r2SCAN run on TiV2O4 [Fd-3m] finished: theoretical electronic band gap = 0.82 eV
HSE06 run on Sc₁₇Mo₃TcO₃₆ [P1, triclinic] finished: theoretical electronic band gap = 1.48 eV
HSE06+D3 run on Cd₁₀TiGe₄S₂₀ [I4̄, tetragonal] finished: theoretical electronic band gap = 3.20 eV
HSE06 run on WTe₂SO₁₂ [P1̄, triclinic] finished: theoretical electronic band gap = 1.78 eV
HSE06 run on Ba₅BeTa₂₄O₆₆ [P3, trigonal] finished: theoretical electronic band gap = 4.94 eV
r2SCAN run on CaPtTe [F-43m] finished: theoretical electronic band gap = 0.00 eV
r2SCAN run on YIr2O6 [P-31m] finished: theoretical electronic band gap = 0.37 eV
r2SCAN run on La₃Y₂Hf₅N₁₀ [R3̄m, rhombohedral] finished: theoretical electronic band gap = 0.00 eV
r2SCAN run on PbHf4Zr3O16 [P1] finished: theoretical electronic band gap = 2.82 eV
HSE06 run on Bi2HfO4S [P4/mmm] finished: theoretical electronic band gap = 1.64 eV
r2SCAN run on V₄Pt₂C₃ [P3̄m1, trigonal] finished: theoretical electronic band gap = 0.00 eV
r2SCAN run on MgAu₂I₄ [P2/m, monoclinic] finished: theoretical electronic band gap = 2.69 eV